Simulation summary

Rb2NaIrO6 (Fm-3m)
functional: r2SCAN + spin-orbit coupling
r2SCAN band gap with spin-orbit coupling: 0.50 eV

Na2IrCuH6 (P-3m1)
functional: r2SCAN + spin-orbit coupling
r2SCAN band gap with spin-orbit coupling: 1.38 eV

Cs4CuAuP2 (C2/m)
functional: r2SCAN + spin-orbit coupling
r2SCAN band gap with spin-orbit coupling: 0.92 eV

87R-silicon carbide
functional: r2SCAN + spin-orbit coupling
r2SCAN band gap with spin-orbit coupling: 2.35 eV
experiment: SiC (hexagonal, P63mc): band gap 2.86 eV (single crystal)

C15H20Cl2NRh (P21/m)
functional: r2SCAN + spin-orbit coupling
r2SCAN band gap with spin-orbit coupling: 2.60 eV

SrIn2P2 (P63/mmc)
functional: r2SCAN + spin-orbit coupling
r2SCAN band gap with spin-orbit coupling: 0.81 eV

SrYAlS4 (P21/m)
functional: r2SCAN + spin-orbit coupling
r2SCAN band gap with spin-orbit coupling: 2.14 eV

Rb2HfTeS2 (Cmcm)
functional: r2SCAN + spin-orbit coupling
r2SCAN band gap with spin-orbit coupling: 1.70 eV

C15H11BrF3NO2S (P21)
functional: r2SCAN + spin-orbit coupling
r2SCAN band gap with spin-orbit coupling: 3.86 eV

Rb2YAcO4 (P2/m)
functional: r2SCAN + spin-orbit coupling
r2SCAN band gap with spin-orbit coupling: 3.08 eV

Rb3GeF7 (P4/mbm)
functional: r2SCAN + spin-orbit coupling
r2SCAN band gap with spin-orbit coupling: 5.66 eV

C14H11N3O4 (P21)
functional: r2SCAN + spin-orbit coupling
r2SCAN band gap with spin-orbit coupling: 2.25 eV

RbHfF5 (Cmce)
functional: r2SCAN + spin-orbit coupling
r2SCAN band gap with spin-orbit coupling: 7.50 eV

KLiInAs2 (C2/m)
functional: r2SCAN + spin-orbit coupling
r2SCAN band gap with spin-orbit coupling: 0.32 eV

WTeO6 (P21/c)
functional: r2SCAN + spin-orbit coupling
r2SCAN band gap with spin-orbit coupling: 2.36 eV

La4Zr3O12 (P-1)
functional: r2SCAN + spin-orbit coupling
r2SCAN band gap with spin-orbit coupling: 4.13 eV

strontium hexafluorozirconate (Cmme)
functional: r2SCAN + spin-orbit coupling
r2SCAN band gap with spin-orbit coupling: 7.18 eV

K2AgAsBr6 (R-3)
functional: r2SCAN + spin-orbit coupling
r2SCAN band gap with spin-orbit coupling: 1.38 eV

ScTa(PO4)2(SO4) (Cc)
functional: r2SCAN + spin-orbit coupling
r2SCAN band gap with spin-orbit coupling: 3.71 eV

BeP2 (P41212)
functional: r2SCAN + spin-orbit coupling
r2SCAN band gap with spin-orbit coupling: 1.54 eV

WMoTe2Se2 (P3m1)
functional: r2SCAN + spin-orbit coupling
r2SCAN band gap with spin-orbit coupling: 0.17 eV

orthoenstatite magnesium metasilicate
functional: r2SCAN + spin-orbit coupling
r2SCAN band gap with spin-orbit coupling: 5.69 eV
experiment: band gap 8.8 eV (enstatite, 300 K, normal-incidence specular reflectance)

CsRbHBr3 (Cmcm)
functional: r2SCAN + spin-orbit coupling
r2SCAN band gap with spin-orbit coupling: 4.47 eV

Li6Po2Se (I4/mmm)
functional: r2SCAN + spin-orbit coupling
r2SCAN band gap with spin-orbit coupling: 1.95 eV

Tl5Br4F (I4/mmm)
functional: r2SCAN + spin-orbit coupling
r2SCAN band gap with spin-orbit coupling: 1.81 eV

Rb2GeO2S (P-1)
functional: r2SCAN + spin-orbit coupling
r2SCAN band gap with spin-orbit coupling: 3.47 eV

Cs2SiTe2Se (C2/m)
functional: r2SCAN + spin-orbit coupling
r2SCAN band gap with spin-orbit coupling: 1.95 eV

C7H9N3O (P21/c)
functional: r2SCAN + spin-orbit coupling
r2SCAN band gap with spin-orbit coupling: 3.00 eV

SrCu2GeS4 (I-42m)
functional: r2SCAN + spin-orbit coupling
r2SCAN band gap with spin-orbit coupling: 1.13 eV
experiment: SrCu2GeS4 (trigonal): band gap 2.8 eV

Li5TcO6 (C2/m)
functional: r2SCAN + spin-orbit coupling
r2SCAN band gap with spin-orbit coupling: 1.68 eV

Lu3AlO6 (R-3)
functional: r2SCAN + spin-orbit coupling
r2SCAN band gap with spin-orbit coupling: 4.84 eV

BaCa2As2 (P-3m1)
functional: r2SCAN + spin-orbit coupling
r2SCAN band gap with spin-orbit coupling: 1.72 eV